Computed values

crystal & space group & system & method & remark & result & measured \\
\hline
FeW7S16 & Cm & non-spin-polarized & HSE06+D3 & - & formation energy per atom -0.74 eV per atom & - \\
Fe3C-type Pt3Si & - & - & PBEsol & - & mass per unit volume 17.44 g/cm3; decomposition energy (negative if stable) 35 meV/atom; DOS(EF) 0.18 per eV per atom & density = 17.19 g/cm³ (β, CFe3 type) \\
(01-12)-oriented L11 NiCu surface & - & - & RPBE & on (01−12), N next to Ni, H to Cu and Ni & DFT-RPBE energy of side-by-side NH3 dissociation products -0.32 eV & - \\
Zr3Ni5 & Cmcm & - & r2SCAN & - & mean atomic volume 14.8 Å3/atom & - \\
Sc2HfN3 & C2/m & - & r²SCAN+rVV10 & - & net magnetic moment μ 0.00 μ_B/atom & - \\
Ta4BeAl & P4/mcc & - & r²SCAN+rVV10 & - & elongation of the Wulff polyhedron 1.03; Wulff shape flatness 1; largest {hkl} Wulff area fraction 35 %; surface energy weighted by Wulff facet area fractions 3.15 J/m2; ΔEf (5 nm particle) 0.146 eV per atom; sphericity Ψ of the equilibrium particle shape 0.98 & - \\
HfNi2Ir & P4/mmm & - & r2SCAN & - & shear modulus 109 GPa; tensile modulus 280 GPa & - \\
(001)-oriented Ge4Se9 surface & Pca2_1 & - & HSE06, as a correction to r²SCAN+rVV10 & from the mean of two unlike faces & IP (HSE06, most stable facet) 6.09 eV; depth of the HSE06 conduction band minimum below the vacuum level 3.87 eV & - \\